Simulation summary

Formula, Space group, Functional, Result
HfTiSe2Te2, P2/m, PBE+D3(BJ), unit-cell parameter a 6.310 Å; b lattice parameter 3.663 Å; cell parameter along the c axis 6.417 Å; volumetric mass density 7.165 g cm⁻³; mean distance to the closest neighbouring atom 2.658 Å; β angle of the conventional unit cell 92.18 deg
Ce2ZrO6, P-3m1, DFT-HSE06, computed Eg 3.3 eV